compound, space group, case, theory, remark, result
monoclinic HfO₂, "P2₁/c, monoclinic", "Ti–vacancy complex (Ti_{Hf}–v_{O}), charge -2, spin 1, on the O site with 4 Hf at a mean 2.20 Å, about C1 symmetry, nucleus: Hf with 7 O at 2.07 to 2.26 Å, 3.39 Å from the atom with the most spin", HSE, hardly checked against measurements for such a metal; the isotropic part lacks core polarization, isotropic component of the ¹⁷⁷Hf hyperfine tensor 3.60 MHz; ¹⁷⁷Hf dipolar HFC A_dip (A∥ = A_iso + 2A_dip) -0.12 MHz
freestanding (111)-oriented brookite (Pbca) TiO₂ film 2 cation layers thick, -, "hkl relative to a 9.2 Å × 5.4 Å × 5.1 Å cell, unpassivated", r²SCAN+rVV10, not checked against measurements, mean bond length of oxygen with 2 cation neighbours on the face of higher vacuum level E_vac 1.83 Å; mean Bader charge on O atoms coordinated to 2 cations on the higher-vacuum-level face -1.05 e; mean bond length of oxygen with 3 cation neighbours on the face of higher vacuum level E_vac 1.97 Å; mean Bader charge on O atoms coordinated to 3 cations on the higher-vacuum-level face -1.19 e; mean bond length of oxygen with 4 cation neighbours on the face of higher vacuum level E_vac 2.06 Å; mean Bader charge on O atoms coordinated to 4 cations on the higher-vacuum-level face -1.23 e
ScAl7N8, Cm, "H on N's site, an ordered alloy, on the 4b site with 3 Al + 1 Sc neighbours at a mean 1.91 Å, with the pure elements as reservoirs", r²SCAN with HSE06 band edges, not checked against measurements, defect formation energy at mid-gap 4.12 eV; preferred defect charge q with the electron chemical potential at mid-gap 2 e
Rh vacancy defect on the CsCl-type RhAl(110) surface terminated by both Al and Rh atoms, -, ideal truncation of the bulk crystal, GGA-PBEsol, not checked against measurements, "effective formation energy (stoichiometric bulk reference, 300 °C) 0.99 eV"
CHC(ads) → C2(ads) + H(ads) on CoAl(110) with mixed Al/Co termination, -, -, harmonic transition-state theory on rev-vdW-DF2, this method missed its lab check on barriers, log10(kf/s⁻¹) at 200 °C 0.7; log10(kf/s⁻¹) at 300 °C 2.9; log10(kf/s⁻¹) at 400 °C 4.5
diamond cubic Si, -, "Zn–C complex (Zn_{Si}–Cᵢ), charge -1, spin 1/2, about C2v symmetry, nucleus: Si with 4 Si at 2.34 to 2.36 Å, 5.2 Å from the atom with the most spin, mean of 4 alike", r²SCAN on HSE06 geometries, "a lower, rearranged state exists; the isotropic part lacks core polarization", Si-29 contact hyperfine constant -17.5 MHz; silicon-29 dipolar hyperfine coupling constant (A∥ − A_iso)/2 -1.37 MHz
aqueous cleavage of the Si-O bond of Si(OH)2(O⁻)-OSiH3 (a cluster model of SiO2 in an alkali) by HF2⁻, -, "3 additional explicit water molecules, 1 M etchant, associative mechanism", LC-ωPBE-D3(BJ)/SMD//B3LYP-D4, this method missed its lab check; the change with temperature is unreliable; continuum solvation is poor at so high a charge, log10 of the Eyring rate constant per bond (s⁻¹) at 80 °C and 1 M etchant 3.2
CCHCHC* dissociation to CCHCC* + H* at the (211) surface of rhodium, -, -, rev-vdW-DF2, not checked against measurements, ΔE_rxn (species adsorbed separately) 0.57 eV
orthorhombic Ni₂Sc₃Si₃, "Cmcm, orthorhombic", "relaxed using the r2SCAN functional, a the shortest axis and c the longest", r²SCAN + Boltzmann transport with a constant mean free path, not checked against measurements, "transverse ordinary magnetoresistance Δρ/ρ0 (three-axis mean, B × mean free path = 100 T·nm) 0.71 %; transverse ordinary magnetoresistance Δρ/ρ0 (three-axis mean, B × mean free path = 1000 T·nm) 21 %; orbital LMR at B × MFP = 100 T nm (mean of three axes) 0.19 %; orbital LMR at B × MFP = 1000 T nm (mean of three axes) 4.5 %"
clean Ru(0001), -, "reaction AlMe2(OiPr) → AlMe(OiPr)* + Me* (AlMe2(OiPr) = isopropoxodimethylaluminium) at a full inhibitor layer of bis(dimethylamino)dimethylsilane (bound by SiMe2(NMe2)2 → SiC6H17N2* + ½ H2; 1.9 per nm²), in-plane cell area 1.57 nm²", r²SCAN+rVV10, "not checked against measurements; the inhibitors move aside, over an unknown barrier", "reaction energy with the products still adsorbed, referenced to the separated reactants -1.23 eV"
gas-phase reaction HfCl3(OMe) → HfCl3 + OMe, -, -, a collision-limit estimate on PBE0-D3(BJ), not checked against measurements, "upper-bound log10 k(p→∞) at 200 °C, with k in s⁻¹ -35.6; upper-bound log10 k(p→∞) at 300 °C, with k in s⁻¹ -26.2; upper-bound log10 k(p→∞) at 400 °C, with k in s⁻¹ -19.5"
tetragonal NbP, "I4₁md, tetragonal", "free-standing (100) slab, 0.5 nm thick,, number of atomic layers N = 3", RPBE on rescaled r²SCAN geometries, functionals differ widely on its moments, max. site magnetic moment 0.35 Bohr magnetons; minimum local magnetic moment (negative if antiparallel to the largest) -0.04 Bohr magnetons; signed sum of atomic magnetic moments in the 12-atom cell 0.65 Bohr magnetons